formula; case; functional; remark; result
bare GaAs(110); "Si atom (in Cl3Si; bonded to 3 Cl, and to Ga of the surface) of the adsorbed product of the step Si2Cl6 → SiCl3* + SiCl3* (SiCl3 = trichlorosilyl), coverage 0.74 per nm²"; r2SCAN+rVV10; the product may have lower forms; "minimum bond distance r_min(Si–Cl) 2.05 Å; Si-Cl bond length (max) 2.13 Å; silicon–gallium bond distance to the surface 2.43 Å; height relative to the topmost heavy atom of the surface before adsorption 1.9 Å"
am-Al2O3 with a surface OH concentration of 7.2 per nm²; "Si atom (in Cl5Si2; bonded to 3 Cl and Si) of the adsorbed product of the step O-H* + Si2Cl6 → O-Si(SiCl3)Cl2* + HCl (SiCl3 = trichlorosilyl), surface concentration Γ = 0.90 nm⁻²"; r2SCAN+rVV10; "one small patch, and a learned potential made the glass; the surface is metastable, as it has a lower form; the product may have lower forms"; "minimum bond distance r_min(Si–Cl) 2.04 Å; Si-Cl bond length (max) 2.05 Å; d(Si–Si) 2.35 Å; height relative to the topmost heavy atom of the surface before adsorption 1.3 Å"